formula, space group, system, functional, remark, D(E) averaged from about 0.2 eV below to about 0.2 eV above EF [states/eV per atom]
(1 1 0)-oriented C₂CaGa₂ surface, P2/m, thickness t = 7.7 Å, r2SCAN+rVV10, doubtful, 0.241
(1 1 0)-oriented GeIrRuSi surface, P4mm, thickness t = 6.2 Å, r²SCAN, -, 0.564